First-principles data

| Crystal | Space group | Case | Method | Theoretical VBM–CBM gap [eV] |
|---|---|---|---|---|
| CdSiSb2 | R3m | - | LDA | 0.0 |
| ordered Zr0.75Hf0.25O2 | I-42m | - | HSE06 | 5.8 |
| W4SSe7 | P3m1 | +2.4% biaxial strain in the (0001) plane | GFN1-xTB (tight binding) | 0.8 |
| SnZnTe2 | R-3m | - | SCAN | 0.0 |